Compound	System	Method	Remark	Transition level above valence band of monoclinic ZrO2 (+2/+1) [eV]
V_O near the interface of m-ZrO2 (001) over amorphous SiO2	3.5 Å into the monoclinic ZrO2 from interface 2, at a site bonded to 3 Zr	DFT-r2SCAN	one site in one model; the defect moves or rebonds away from this site; a nearby site is lower; a lower state of another sort isn't counted; the same calculation in HSE06 missed its lab check	3.27